LiAg2In2 [#166]; PET-MAD-S 1.6 (machine-learned potential) (remark: doubtful: the cell and its end members may not have kept one structure); alloy formation enthalpy from the R-3m parent compounds Li3In2 and Ag3In2 -36.86 meV per atom